Calculated properties

amorphous-phase InGaZnO4, Ga atom (bonded to 4 O; 3.74 Å from the defect) at an O vacancy holding one H (charge -1; as H on metal; the missing O was bonded to 1 In and 3 Zn; nearest metals In at 1.4 Å, Zn at 2.2 Å, Zn at 2.4 Å, Zn at 3.0 Å and In at 3.2 Å) by HSE06 on r²SCAN geometries (remark: such values missed their lab check; a learned potential made the glass; metals trap two of the electrons, and in HSE06 such forms are almost never as stable as charge +1; includes a lasting rearrangement of the glass) => nuclear quadrupole coupling constant C_Q of ⁷¹Ga -22.4 MHz